| Formula | Space group | System | Method | Quadrupole coupling eQVzz/h of ⁶⁹Ga [MHz] | Net spin on the atom (in its Voronoi cell) [electrons] |
|---|---|---|---|---|---|
| wurtzite GaN | P63mc | Mn on Ga's site next to interstitial N, charge -1, spin 2, about Cs symmetry, nucleus: Ga with 5 N at 1.93 to 2.03 Å, 3.16 Å from the atom with the most spin | PBEsol on HSE06 geometries | 27.0 | 0.012 |